| Crystal | Case | Method | Remark | Result |
|---|---|---|---|---|
| SiMe3Cl adsorbed on fluorinated α-Al2O3(0001), with 15.3 bridging F per nm² | coverage 0.73 per nm², intact | r²SCAN+rVV10 | - | surface deformation energy 0.01 eV; deformation energy of the adsorbate 0.00 eV; interaction energy between the distorted adsorbate and distorted surface -0.33 eV; nonlocal dispersion contribution to the adsorption energy -0.25 eV |
| MgCp2 adsorbed on β-Si3N4(0001) with 6.0 NH2 and 6.0 NH per nm² | coverage 0.67 per nm², intact | r²SCAN+rVV10 | partly dissociated, with a bond stretched by over 18% | surface deformation energy 0.25 eV; deformation energy of the adsorbate 1.27 eV; interaction energy between the distorted adsorbate and distorted surface -2.25 eV; nonlocal dispersion contribution to the adsorption energy -0.51 eV |
| AlCl3 on an otherwise clean Au(111) surface | molecular adsorption, coverage 0.86 nm⁻² | r²SCAN+rVV10 | the real surface's reconstruction is left out | surface deformation energy 0.02 eV; deformation energy of the adsorbate 0.58 eV; interaction energy between the distorted adsorbate and distorted surface -1.90 eV; nonlocal dispersion contribution to the adsorption energy -0.49 eV; ΔZPE_ads 0.00 eV; maximum harmonic frequency of the adsorbate 506 cm^-1 |
| (benzene)(1,3-cyclohexadiene)ruthenium adsorbed on TiN(111), with a full layer of O in the places of the next N | coverage 1.08 per nm², intact | r²SCAN+rVV10 | an idealized termination; a bond of the surface opens | surface deformation energy 1.62 eV; deformation energy of the adsorbate 0.41 eV; interaction energy between the distorted adsorbate and distorted surface -2.84 eV; nonlocal dispersion contribution to the adsorption energy -0.55 eV |